Calculations on C at an interstitial site in Al2BiP [I-42d] with the study of a defect (r2SCAN+rVV10, against HSE06's band edges) yield a defect's formation energy in mid-gap, under the growth that favours it of 4.19 eV and an interstitial's formation energy in mid-gap, from its element of 3.66 eV. With the study of a defect (r2SCAN+rVV10, against HSE06's band edges), we obtain for a Hg substitutional on Sb in ScSb3Te6 [R-3m] a defect's formation energy in mid-gap, under the growth that favours it of 0.05 eV. Calculations on a Ru substitutional on Mo in Cu4Mo5O17 [P-1] with the study of a defect (r2SCAN, against HSE06's band edges) yield a defect's formation energy in mid-gap, under the growth that favours it of 1.58 eV. Calculations on P at an interstitial site in Si2BAs [I-42d] with the study of a defect (r2SCAN, against HSE06's band edges) yield a defect's formation energy in mid-gap, under the growth that favours it of 5.26 eV and an interstitial's formation energy in mid-gap, from its element of 4.20 eV. Calculations on interstitial Ni in beta-ZnP2 [P21/c] with the study of a defect (r2SCAN, against HSE06's band edges) yield a defect's formation energy in mid-gap, under the growth that favours it of 1.54 eV and an interstitial's formation energy in mid-gap, from its element of 0.95 eV. Calculations on an Ag substitutional on Ga in GaTaO4 [Pnc2] with the study of a defect (r2SCAN, against HSE06's band edges) yield a defect's formation energy in mid-gap, under the growth that favours it of 2.01 eV. Calculations on Mg at an interstitial site in Sc2Te3 [Fddd] with the study of a defect (r2SCAN+rVV10, against HSE06's band edges) yield a defect's formation energy in mid-gap, under the growth that favours it of -0.09 eV and an interstitial's formation energy in mid-gap, from its element of -0.89 eV. Calculations on interstitial Cu in MgHgZn2S4 [I-42m] with the study of a defect (r2SCAN, against HSE06's band edges, with one trapped carrier's self-interaction removed) yield a defect's formation energy in mid-gap, under the growth that favours it of 0.79 eV and an interstitial's formation energy in mid-gap, from its element of 0.66 eV. With the study of a defect (r2SCAN, against HSE06's band edges), we obtain for Li on Be's site in Be5Te3Se2 [I-4m2] a defect's formation energy in mid-gap, under the growth that favours it of -0.23 eV. Calculations on a Cu substitutional on Hg in MgHg2S3 [Imm2] with the study of a defect (r2SCAN+rVV10, against HSE06's band edges, with one trapped carrier's self-interaction removed) yield a defect's formation energy in mid-gap, under the growth that favours it of 0.40 eV and a defect's formation energy in mid-gap on its cheapest site, under the growth that favours it of 0.40 eV. Calculations on an As substitutional on S in ZnAlPS [R3m] with the study of a defect (r2SCAN, against HSE06's band edges, with one trapped carrier's self-interaction removed) yield a defect's formation energy in mid-gap, under the growth that favours it of 0.31 eV. With the study of a defect (r2SCAN, against HSE06's band edges), we obtain for H at an interstitial site in LiBaAs [P-6m2] a defect's formation energy in mid-gap, under the growth that favours it of 0.30 eV.